First-principles data

Ti6Ga2C (space group P-62m) by HSE06 → DOS within ~0.4 eV of EF 0.457 states/eV per atom
Zr3PdCu2Al3 (space group P31m), neutral Zr-on-Cu antisite, 27-atom cell by rVV10 → DOS within ~0.4 eV of EF 0.637 states/eV per atom